Simulation summary

* Pb3SnS4 in C2/m, C2/m order with 46% unlike pairs: PET-MAD-S 1.6 (machine-learned potential) relative energy taking the C2/m atomic ordering with 42% unlike-species pairs as zero -0.107 meV atom⁻¹